Simulation summary

1. rhombohedral KO₃Br (R3m), under +3% shear between [0001] and [112̄0]: r2SCAN meta-GGA calculated band gap 4.03 eV